| formula | space group | system | method | remark | result |
|---|---|---|---|---|---|
| gaseous HfCl3(OPh) | - | name: trichloro(phenoxo)hafnium | r²SCAN-D4//ωB97X-D3(BJ) | not checked against measurements | IE_v 8.73 eV; adiabatic ionization energy 8.37 eV; vertical electron affinity (VEA) 0.29 eV; AEA 0.94 eV; VDE (anion) 2.32 eV |
| beta-Si₃N₄ | P6₃/m | C_N-Hᵢ pair, charge -1, spin 1/2, on the N site with 3 Si at a mean 1.74 Å, about Cs symmetry, nucleus: Si with 4 N at 1.70 to 1.73 Å, 3.12 Å from the atom with the most spin | DD-PBE0 on HSE06 geometries | this charge is never the stable one; the isotropic part lacks core polarization | isotropic ²⁹Si hyperfine parameter A_iso -125 MHz; anisotropic part b of the silicon-29 hyperfine interaction (where A∥ = a + 2b) -6.08 MHz |
| hydroxyl-covered (0001) face of alpha-Al₂O₃ with 15.3 bridged OH groups/nm² | - | band of the C-C stretch of CH3 bonded to C (one mode per cell) at the reacting site after the step O-H* + Hf(MeCp)2Me(OMe) → O-Hf(MeCp)2(OMe)* + CH4, in-plane cell area of 1.4 nm² | DFT-PBEsol | not checked against measurements; the product may have lower forms; rough, from few k-points | sum of the two in-plane components of the infrared intensity per cell 6.6 km/mol |
| pre-reaction complex of the gas-phase reaction HCl + Si(NH₂)₄ → NH₃ + SiCl(NH₂)₃ | - | singlet; second reactant: a molecular model of an amino group; surface modeled: silicon nitride | ωB97X-D3(BJ) | - | r(Si–Cl) for the bond made in the reaction 3.68 Å; MBO(Si–Cl) for the bond formed during the reaction 0.05 |
| reaction of [NbOF(OH)₃(H₂O)]⁻ with HF in water to give [NbOF₂(OH)₂(H₂O)]⁻ and H₂O | - | - | DLPNO-CCSD(T)/CBS//B3LYP-D4 plus ωB97M-V/SMD solvation with no outer waters | not checked against measurements, and ωB97M-V/SMD's mean absolute error on binding constants is 8.1 log units | decadic logarithm of Keq at 25 °C 9.6 |
| otherwise H-terminated Si(110) | - | reaction SiH3CH3(g) → SiH3* + CH3* (dissociative adsorption) at two bonded surface atoms (bare Si and bare Si), A = 1.25 nm² per surface cell | transition-state theory on HSE06-D3(BJ)//r²SCAN+rVV10 with a ωB97M-V cluster correction | r2SCAN+rVV10 missed its lab check on barriers | log10 of the reaction rate per free site in s⁻¹ from the gas at 1 Torr and 400 °C -5.2; log10 of the reaction rate per free site in s⁻¹ from the gas at 1 Torr and 600 °C -3.6; log10 of the reaction rate per free site in s⁻¹ from the gas at 1 Torr and 800 °C -2.6; log10 of the reaction rate per free site in s⁻¹ from the gas at 1 Torr and 1000 °C -1.9; log10 of the rate constant in s⁻¹ from the adsorbed state at 400 °C 2.0; log10 of the rate constant in s⁻¹ from the adsorbed state at 600 °C 4.3 |
| TiO₂ in the rutile structure with In on 2 of the Ti sites and F on 2 of the O sites in 8 formula units | - | lowest arrangement found, stress-free, space group Amm2, the ideal rutile cell's axes a ≤ b | DFT-PBEsol | the same calculation in PBEsol on the r2SCAN+rVV10 structure missed its lab check | high-frequency dielectric constant along a 5.83; ion-clamped dielectric constant along b 5.83; cc component of the high-frequency dielectric tensor ε∞ 6.22 |
| TaN | P-6m2 | free-standing 0.62 nm diameter [0001] nanowire, 8 atoms per repeat, as Ta4N4 | RPBE on rescaled r²SCAN geometries | not checked against measurements; partly reconstructed from the ideal cut | excess energy with respect to bulk at 0 K 0.915 eV per atom; (E − E_bulk)/A at 0 K (A the nominal surface area) 2.06 J/m^2 |
| the reaction CCHCHC(C)C* → CCHCHCC* + C* on Ru(10-15) | - | - | r²SCAN+rVV10//rev-vdW-DF2 | not checked against measurements | reaction energy with each species adsorbed separately -1.10 eV |
| the reaction CHNH2* → CNH2* + H* on Ir(111) | - | - | RPBE//rev-vdW-DF2 | not checked against measurements | reaction energy with each species adsorbed separately -0.33 eV |
| WO₂Cl···SiH₃Cl product complex formed by gas-phase abstraction from WO₂Cl₂ by SiH₃ | - | total electron spin 1/2 | PW6B95-D3(BJ)//ωB97X-D3(BJ) | not checked against measurements; strong spin-orbit coupling is left out | 298 K enthalpy referenced to the isolated reactants -50.3 kJ mol⁻¹ |
| reaction Ru(acac)2* → Ru(CH3C(O)CC(CH3)O)(acac)* + H* on Ru/Si-terminated CsCl-type RuSi(110) | - | acac: acetylacetonate | harmonic transition-state theory on RPBE//rev-vdW-DF2 | - | log10 of the forward rate coefficient in s⁻¹ at 200 °C -8.5; log10 of the forward rate coefficient in s⁻¹ at 300 °C -4.8; log10 of the forward rate coefficient in s⁻¹ at 400 °C -2.2; common logarithm of the rate constant of the back reaction in s⁻¹ per site, at 300 °C and unit coverages -0.5 |
| a-In–Ga–Zn–O with cation ratio In:Ga:Zn = 3:2:1 | - | Ga atom (bonded to 4 O; 3.82 Å from the defect) at interstitial H (charge -1; as a hydroxyl; nearest metals Zn at 2.3 Å, In at 2.5 Å, Ga at 2.6 Å, In at 2.8 Å and In at 3.4 Å) | DFT (r2SCAN) | such values missed their lab check; a learned potential made the glass; it may ionize in a larger cell; metals trap two of the electrons, and in HSE06 such forms are almost never as stable as charge +1 | nuclear quadrupole coupling constant C_Q of ⁷¹Ga 28.9 MHz; asymmetry parameter η of the electric field gradient tensor 0.24 |
| wurtzite Al0.67Sc0.33N with La on 12.5% of the cation sites | - | stress-free, one quasi-random Al26Sc16La6N48 cell, lowest unconstrained path found for polarization reversal in 48 formula units | HSE06 on r²SCAN+rVV10 geometries | - | theoretical energy gap (at the transition state) 3.44 eV |
| Ti | P6₃/mmc | C bound to a monovacancy, C coordination: 6 Ti, incl. E_f(vacancy), C source: CH₄, H₂ released | RPBE on rescaled r²SCAN geometries | not checked against measurements; a site further from the vacancy may bind it more | heat of solution without zero-point correction 1.82 eV; ZPE-corrected solution energy (ZPE from r2SCAN) 1.28 eV |
| tungsten (110) surface, bare before adsorption, with 3.5 × 10¹⁴ Cl atoms/cm² adsorbed | - | reaction 1/2 Cl2(g) → Cl(surface), surface area of 0.85 nm² per cell | RPBE//r²SCAN+rVV10 | r2SCAN+rVV10 missed its lab check | coverage-averaged reaction energy, 0 → this coverage -2.34 eV; avg. reaction energy, initial coverage 1.2 nm⁻², final coverage as stated -2.34 eV |
| GaP | F4̄3m | Si substituting for Ga at the (110) antiphase boundary, translated along the interface relative to the ideal geometry, total charge +1 | PBEsol on rescaled r²SCAN geometries (VASP) | not checked against measurements; the reference site may not be converged | ΔE_seg (site adjacent to the fault plane, nearest position, negative = segregation favored) -0.087 eV |
| oxygen vacancy (V_O) in amorphous indium gallium zinc oxide with In:Ga:Zn = 2:1:2 | - | mean across 3 O positions with 3-fold coordination by In | hybrid DFT (HSE06) | a learned potential made the glass; not checked against measurements | Em,min for one vacancy hop, q = +2 0.46 eV |
| gas-phase reaction SiCl3(NEt2) → SiCl3(NHEt) + C2H4 | - | - | ωB97M-V//PBE0-D3(BJ) | not checked against measurements | enthalpy of activation, ΔH‡, at T = 298 K for one step 307.3 kJ mol⁻¹; Gibbs free energy of activation at 298 K and 1 bar (one step) 306 kJ mol⁻¹; Gibbs free energy of activation at 500 K and 1 bar (one step) 305 kJ mol⁻¹; Gibbs free energy of activation at 700 K and 1 bar (one step) 304 kJ mol⁻¹ |
| stack of HfO₂ (monoclinic, (010) orientation) between TiN(001) electrodes with its oxygen content raised by 7.5 atoms/nm² | - | O atom (bonded to 3 Hf at 2.07 to 2.23 Å and 1 La at 2.30 Å; bonded to the added La; 4.8 Å into the monoclinic HfO2(010) from the electrode's outer plane) at La on Hf's site (3.0 Å into the monoclinic HfO2(010) from the electrode's outer plane) in a stack | LAK ΔSCF on r²SCAN geometries | atoms' shifts narrowly missed their lab check; one small model of the interface; includes a wider rearrangement of the stack; the shift's zero is unsure by a few tenths of an eV | ΔEB(O 1s) with respect to the mean EB 3 to 5.5 Å from the metal in monoclinic HfO₂(010) without the defect -0.45 eV |
| step in which adsorbed CCHCH₂O and adsorbed O react to give adsorbed CCHCHO and adsorbed OH on Co(0001) | - | - | RPBE//rev-vdW-DF2 | - | activation energy Ea (reference: reactants adsorbed separately) 1.16 eV |
| gas-phase reaction SiCl2(NH2)2 → SiCl2(NH2) + NH2 | - | - | a collision-limit estimate on CCSD(T)//PBE0-D3(BJ) | not checked against measurements | log10 k∞ (s⁻¹), upper bound, 200 °C -32.4; log10 k∞ (s⁻¹), upper bound, 300 °C -23.5; log10 k∞ (s⁻¹), upper bound, 400 °C -17.2 |
| Ni | - | Mn_Ni | RPBE | this method missed its lab check | isotropic elastic dipole (positive for lattice expansion) 2.4 eV |
| YPt₂In | P6₃/mmc | cell and coordinates from the r²SCAN meta-GGA | DFT-PBEsol | - | ballistic conductance per unit area across the (0001) plane 0.448 ×10¹⁵ S/m²; ballistic conductance per unit area across the (101̄0) plane 0.589 ×10¹⁵ S/m²; ballistic conductance per unit area across the (112̄0) plane 0.578 ×10¹⁵ S/m²; ballistic conductance per unit area across the (101̄1) plane 0.578 ×10¹⁵ S/m² |
| amorphous InGaZnO₄ with a low mass density of 5.53 g cm⁻³ | - | Zn atom (neighbours O at 1.93, 1.93, 2.15 and 2.27 Å; H at 1.80 Å; nearest metal Zn at 2.96 Å; 1.8 Å from the defect) at interstitial H (charge 0; as H on metal; nearest metals Zn at 1.8 Å, Zn at 1.8 Å, Zn at 2.5 Å, Zn at 2.6 Å and Ga at 2.8 Å) | LAK on r²SCAN geometries | a learned potential made the glass; the structure isn't a minimum in HSE06; the isotropic part lacks core polarization; this form is never the stable one in HSE06 | isotropic value of the ⁶⁷Zn hyperfine A tensor -23.1 MHz; zinc-67 principal hyperfine parameter A of smallest magnitude -5.4 MHz; intermediate-magnitude principal value of the ⁶⁷Zn hyperfine tensor -30.2 MHz; largest-magnitude ⁶⁷Zn A-tensor principal component -33.6 MHz |
| Ti on Pd(110) in pseudomorphic registry | - | 2-monolayer film | r²SCAN+rVV10 | the slab's magnetism may be an artefact; a stack has a lower form in a 2×2 cell | work function 3.83 eV; shortest distance between the first layer and substrate Pd atoms 2.59 Å; average Bader charge of the first-layer atoms 0.81 e; magnitude of the Hirshfeld spin population N↑ − N↓ per atom in the top layer 1.63 μ_B; d-band center (εd) of the topmost layer relative to EF 1.18 eV |
| OCH₃-terminated α-cristobalite SiO₂(101) (4.9 OCH₃/nm²) | - | reaction OMe* + aniline → NHPh* + MeOH, at a gas pressure of 10 Pa, in a 1.63 nm² simulation cell | transition-state theory on r²SCAN+rVV10 | this method missed its lab check on sticking probabilities | log10(r_net / s⁻¹) per site at 150 °C, competing reactions neglected -17.6; log10(r_net / s⁻¹) per site at 250 °C, competing reactions neglected -14.7; log10(r_net / s⁻¹) per site at 350 °C, competing reactions neglected -12.7; log10(r_net / s⁻¹) per site at 450 °C, competing reactions neglected -11.2 |
| Hf₂PbC MAX phase | - | cell and coordinates from the r²SCAN meta-GGA | PBEsol + Boltzmann transport with a constant mean free path | the same calculation in r2SCAN missed its lab check; so anisotropic that a polycrystal's value can lie far from the mean | Hall carrier concentration nH at 295 K (from the magnitude of the mean RH) 3.55 ×10²² cm⁻³; μH(295 K) per nm of mean free path 1.31 cm²/Vs |
| atomic H adsorbed on fluorinated bixbyite In2O3(111), with 3.4 bridging F per nm² | - | coverage 0.56 per nm² | r²SCAN+rVV10 | a self-trapped state could be lower; the gap nearly closes, so it's sensitive to the cell and method | Ec^nl contribution to E_ads -0.04 eV; zero-point vibrational energy difference upon adsorption 0.31 eV; largest harmonic wavenumber of the adsorbed species 3627 1/cm |
| C | Fd3̄m | tensile loading in the [100] direction, uniaxial stress state | DFT (r2SCAN) | - | lateral strain ε_lat parallel to [010] at 15% axial extension -0.3 %; lateral strain ε_lat parallel to [010] at 17.5% axial extension -0.2 %; lateral strain ε_lat parallel to [010] at 20% axial extension 0.1 %; lateral strain ε_lat parallel to [010] at 22.5% axial extension 0.4 %; lateral strain ε_lat parallel to [010] at 25% axial extension 0.7 %; lateral strain ε_lat parallel to [010] at 27.5% axial extension 1.1 % |
| ScPtIn | P6̄2m | cell and coordinates from the r²SCAN meta-GGA | DFT-PBEsol | - | ⟨vF⟩ 4.10 ×10⁵ m/s |
| a-In–Ga–Zn–O with cation ratio In:Ga:Zn = 3:1:1 | - | 11 O atoms (those within 4 Å of the defect) at interstitial H (charge -1; as H on metal; nearest metals In at 1.8 Å, Zn at 1.9 Å, Ga at 2.7 Å, In at 2.9 Å and In at 3.3 Å) | DFT (r2SCAN) | not checked against measurements; a learned potential made the glass; usually not the lowest form at this charge; without the cell's charged background, about 0.2 eV higher per unit of positive charge | mean O 1s ΔBE (initial state, same atoms, defective minus defect-free) -0.09 eV |